Calculated properties

Q: What does r²SCAN give for HfRh2Sn2 (Pmmn, no. 59)?
A: The calculated VBM–CBM gap is 0.00 eV.

Q: What does r²SCAN give for Y6TeS12 (R-3, no. 148)?
A: The bulk modulus K is 69 GPa.

Q: What does r²SCAN give for PbPdIrO6 (P-31c, no. 163)?
A: The VB1–VB2 splitting in the spin channel of the VBM is 0.56 eV.

Task: estimate the r²SCAN result for Ba2MgAg3 (Fmmm, no. 69).
Answer: spectral reflectance R(λ) at 450 nm 60 %, spectral reflectance R(λ) at 550 nm 67 %, spectral reflectance R(λ) at 633 nm 64 % and spectral reflectance R(λ) at 650 nm 65 %